Computed values

With DFT-PBEsol, we obtain for the cation-first junction between In4PAs3 and underlying InAs held at +0.5% strain an absolute barrier strain of 1.37 %.

With DFT-PBEsol, we obtain for GaP on Si7Ge at +1% strain, cation first an absolute barrier strain of 1.49 %.

With DFT-PBEsol, we obtain for GaInPSb on InAs at −0.65% strain, cation first an absolute barrier strain of 1.01 %.

Calculations on the cation-first junction between ZnTe and underlying GaInSb2 held at +0.25% strain with DFT-PBEsol yield an absolute barrier strain of 4.37 %.